{"compound": "α-AlF3(01-12) at its fivefold site", "system": "reaction Al* + 3 F* + 2 SiCl4(g) → Al vacancy + AlFCl2(g) + 2 SiFCl3(g) at a top Al atom (originally bonded to 5 F), 1.92 nm² cell", "method": "r2SCAN+rVV10", "remark": "this method missed its lab check on which materials etch", "overall reaction energy, normalized per atom removed [eV]": 5.04}
{"compound": "Ta(CH3)3Cl2* + AlH3* → Ta(CH3)3Cl* + AlH3Cl* on Al3Ta(110) (Al termination)", "method": "harmonic transition-state theory on optB88-vdW//rev-vdW-DF2", "remark": "the same calculation in rev-vdW-DF2 missed its lab check on barriers; a lower path, on which other bonds change too, may exist", "log₁₀(k_−1/s⁻¹), reverse step, per site with θ = 1 for each reacting adsorbate, T = 300 °C": -7.1}
{"compound": "one Ni atom on free-standing pristine monolayer h-BN, at 2% biaxial tension", "system": "where it lands", "method": "r2SCAN+rVV10", "Bader effective charge of Ni, positive for electron loss [e]": 0.18, "Hirshfeld magnetic moment of Ni [Bohr magnetons]": 0.00, "total spin moment of the cell [Bohr magnetons]": 0, "shortest Ni-N distance [Å]": 1.83, "shortest Ni-B distance [Å]": 2.27}
{"compound": "bare Ru(0001) surface", "system": "C atom (in C13H17HfO; bonded to 3 H and O) of reacted Hf(MeCp)2Me(OMe) (split into C13H17HfO (on Ru) and CH3 (on Ru)), 0.63 nm⁻² coverage", "method": "PBEsol ΔSCF on r2SCAN+rVV10 geometries", "remark": "not checked against measurements; other products may be lower", "core-level C 1s binding-energy shift (relative to C bonded to 3 H and O in gaseous Hf(MeCp)2Me(OMe), after adding the adsorbate-free surface's work function) [eV]": -0.49}
{"compound": "formation of the CClBr⁺/F⁻ ion pair in electron collisions with free CFClBr molecules", "method": "B2GP-PLYP-D3(BJ)//ωB97X-D3(BJ)", "remark": "not checked against measurements", "0 K thermochemical limit for the reaction [eV]": 9.68}
{"compound": "In-Ga-Zn oxide (amorphous, 1:3:6 metal atomic ratio)", "system": "O atom (of a hydroxyl; neighbours Ga at 1.89 Å (which has 4 O), Zn at 1.99 Å (4 O), Zn at 2.12 Å (5 O); H at 0.981 Å; 0.98 Å from the defect) at interstitial H (charge -1; as a hydroxyl; nearest metals Ga at 2.3 Å, Zn at 2.4 Å, Zn at 2.5 Å, Zn at 2.6 Å and Zn at 2.6 Å)", "method": "r2SCAN", "remark": "such values missed their lab check; a learned potential made the glass; metals trap two of the electrons, and in HSE06 such forms are almost never as stable as charge +1; includes a lasting rearrangement of the glass; the sign means little, as η is near 1", "¹⁷O C_Q [MHz]": 5.11, "EFG asymmetry parameter η": 0.93}
{"compound": "Si0.5Ge0.5(100)-(2×1), with one H on each dimer atom", "system": "etch step (*Si)2SiH2 + H(g) → (*Si)SiH3 + *Si• (H• breaking the Si-Si back bond; once the site has reacted with 1 H2), at a site with one Si that starts bonded to H at 1.49, H at 1.49, Si at 2.35 and Si at 2.35 Å, whose 2.35 Å bond breaks, 1.22 nm² cell", "method": "r2SCAN+rVV10", "remark": "not checked against measurements; one random arrangement of the alloy", "reaction energy from separated reactants to product [eV]": -1.07}
{"compound": "freestanding HfO2 membrane with (011) faces and 8 cation layers, derived from the monoclinic P21/c polymorph", "system": "1 NH3(ads) per side per cell, cell area 37 Å²", "method": "r2SCAN+rVV10", "remark": "not checked against measurements", "vertical distance from cation layer 1 to cation layer 2, counted from the surface and averaged over the upper and lower faces [Å]": 1.397, "vertical distance from cation layer 2 to cation layer 3, counted from the surface and averaged over the upper and lower faces [Å]": 2.200, "vertical distance from cation layer 3 to cation layer 4, counted from the surface and averaged over the upper and lower faces [Å]": 1.503, "vertical distance from cation layer 4 to cation layer 5, counted from the surface and averaged over the upper and lower faces [Å]": 2.159}
{"compound": "Σ87 (11 -7 2)[11-2] symmetric tilt grain boundary in bcc Mo", "method": "r2SCAN", "closest Mo-Mo approach [Å]": 2.39}
{"compound": "zinc-blende boron phosphide", "space_group": "F-43m", "system": "phosphorus-site oxygen, charge +1, defect conc. 1E20 cm-3, w/o free-carrier scattering", "method": "r2SCAN + T-matrix and Boltzmann transport", "remark": "this method missed its lab check on dopants that give free carriers", "average phonon-defect relaxation rate 1/τ at 1.5 THz, mass mismatch only [ns⁻¹]": 0.0079, "average phonon-defect relaxation rate 1/τ at 2 THz, mass mismatch only [ns⁻¹]": 0.025, "average phonon-defect relaxation rate 1/τ at 3 THz, mass mismatch only [ns⁻¹]": 0.13, "average phonon-defect relaxation rate 1/τ at 4 THz, mass mismatch only [ns⁻¹]": 0.42, "average phonon-defect relaxation rate 1/τ at 6 THz, mass mismatch only [ns⁻¹]": 2.5, "average phonon-defect relaxation rate 1/τ at 8 THz, mass mismatch only [ns⁻¹]": 12}
{"compound": "IrF on Ir(211) with 16.4 preadsorbed B atoms per nm²", "system": "supercell area of 1.09 nm²", "method": "rev-vdW-DF2", "shortest Ir–B bond length between adsorbate and surface [Å]": 2.02, "shortest adsorbate-surface Ir-Ir bond length [Å]": 2.76, "Ir-F bond length of the adsorbed species [Å]": 1.90}
{"compound": "InGaZnO4 (amorphous, low density, 4.75 g/cm³)", "system": "O atom (neighbours Zn at 1.96 Å (which has 4 O), Zn at 2.03 Å (4 O), In at 2.08 Å (3 O), Zn at 2.22 Å (5 O); 3.09 Å from the defect) at an O vacancy holding one H (charge +1; as H on metal; the missing O was bonded to 1 In, 1 Ga and 1 Zn; nearest metals In at 2.0 Å, Zn at 2.0 Å, Ga at 3.4 Å, In at 3.6 Å and Zn at 4.1 Å)", "method": "r2SCAN", "remark": "such values missed their lab check; a learned potential made the glass; the sign means little, as η is near 1", "¹⁷O C_Q [MHz]": 2.76, "EFG asymmetry parameter η": 0.95}